Calculated properties

Crystal, Symmetry, Method, Shear modulus [GPa], Young's modulus [GPa]
BaMnO2, C2/c, r²SCAN, 53, 133
chromic anhydride (CrO3), Ama2, r2SCAN+U+rVV10, 10, 26